FeCo₂Pt₅Ni₂ (space group P4/mmm), (110) facet, slab thickness = 7.6 Å
functional: r²SCAN
N(E) within ~0.2 eV of EF: 0.897 states/eV per atom
DOS spin polarization near EF: -57.23 %
largest local magnetic moment (spin contribution): 3.436 μB

MnGa3 (space group P42/mnm), (100) surface, 6.2 Å film
functional: HSE06
N(E) within ~0.2 eV of EF: 0.422 states/eV per atom
DOS spin polarization near EF: 16.67 %
largest local magnetic moment (spin contribution): 3.845 μB

VPdAu (space group I4mm), (110) facet, slab thickness = 3.9 Å
functional: LDA
N(E) within ~0.2 eV of EF: 1.153 states/eV per atom
DOS spin polarization near EF: 4.01 %

BaSr₄Zn (space group P4/mmm), (101) facet, slab thickness = 11.6 Å
functional: LDA
N(E) within ~0.2 eV of EF: 1.075 states/eV per atom

CaLaPd4Ga2 (space group P-6m2), (11-20) surface, 10.9 Å film
functional: HSE06
remark: doubtful
N(E) within ~0.2 eV of EF: 0.456 states/eV per atom

PdAu₃Cu₂In₃ (space group P-62m), (10-10) facet, slab thickness = 19.8 Å
functional: PBEsol
remark: doubtful
N(E) within ~0.2 eV of EF: 0.359 states/eV per atom

Hf₂VSnS₈ (space group P2/m), 2D sheet, 2-layer-thick film
functional: rVV10
N(E) within ~0.2 eV of EF: 0.302 states/eV per atom
DOS spin polarization near EF: 97.27 %
largest local magnetic moment (spin contribution): 1.016 μB

CaVGe3 (space group P63/mmc), (11-20) surface, 9.2 Å film
functional: PBEsol
N(E) within ~0.2 eV of EF: 0.499 states/eV per atom
DOS spin polarization near EF: 5.07 %
largest local magnetic moment (spin contribution): 0.811 μB